First-principles data

formula; space group; system; theory; remark; result
Al4NP2As; Pmm2; Ge substituting for Al (site 2 of 4), 1 in 16; r²SCAN; -; "cell parameter a 3.707 angstrom; b-axis length 3.717 angstrom; lattice parameter c 10.37 angstrom; mean dopant-site bond length (CN = 4) 2.369 angstrom; atomic volume change ΔΩ/Ω0 0.053 %"
niobium phosphide (NbP2); C2/m; (010)-oriented surface, 6.5 Å thick layer; vdW-DF3-opt2; -; calculated bandgap energy 0.00 eV
hafnium molybdenum germanide (Hf10MoGe5); Pm; middle dopant–dopant configuration; GGA-PBEsol; doubtful; pair binding energy (negative = bound) 0.083 eV
BaSrBiSbO6; R3; neutral oxygen vacancy (V_O) (4-fold site), 30-atom simulation cell; GGA-PBEsol; -; "calculated largest Eg near the Fermi energy 1.567 eV; calculated ε(lowest unoccupied) − ε(highest occupied) 1.567 eV"
cobalt nickel silicide (CoNi5Si6); Pmm2; neutral silicon vacancy (V_Si) (site 4 of 6), 48-atom simulation cell; r²SCAN; -; "mean outward NN displacement Δr around the defect 0.104 angstrom; largest displacement of a host atom 0.185 angstrom"
Mg-Sc-Ni compound MgSc2Ni; P4/mmm; neutral scandium vacancy (V_Sc), 32-atom simulation cell; optPBE-vdW; -; DOS near EF (about ±0.4 eV) 0.788 states/eV per atom
Cd4HgO5; I4/m; (001) surface, 4.7 Å film; HSE; doubtful; calculated bandgap energy 0.69 eV
Hf3Zr3GaBi2; P-62m; (10-10) surface, 13.2 Å film; HSE; -; DOS near EF (about ±0.2 eV) 0.655 states/eV per atom
Hf-Ru-Co-Rh compound Hf8Ru2CoRh; I4/mmm; -; MVS; -; magnetic moment 0.06 μB/atom
La-Y-Pd-Al compound LaYPd4Al2; P-6m2; -; HSE; -; DOS near EF (about ±0.4 eV) 0.417 states/eV per atom
barium tantalum arsenide (Ba2TaAs3); -; (100) film, ca. 13 Å thick, in the ordered crystal's own setting, outermost As sites occupied by P; optPBE-vdW; -; work function Φ 2.57 eV
skutterudite RhAs3; -; iron on the rhodium site (Fe_Rh), 1/8 substitution; r²SCAN; -; "cell parameter a 8.463 angstrom; mean dopant-site bond length (CN = 6) 2.352 angstrom; atomic volume change ΔΩ/Ω0 -1.270 %"